We ran DFT-HSE06 on Au_Hf in ordered Hf0.5Zr0.5O2 [Pc] (net spin moment: 0 μB for charge -3, 1 μB for charge -4) (remark: it has rearranged away from the named sites; one charge is never the lowest (negative U); from an extrapolated curve; such barriers missed their lab check, and real ones can be far lower) and found that its E_b (Marcus), electron capture, q = -3 is 0.22 eV.
When W on Ti's site in rutile TiO2 [P42/mnm] (net spin 0 μB at charge +2 and 1 μB at charge +1) is calculated with DFT-HSE06 (remark: depends on the cell's size; the host also self-traps holes; from an extrapolated curve; such barriers missed their lab check, and real ones can be far lower), the Marcus barrier for hole capture in charge state +1 is 1.06 eV.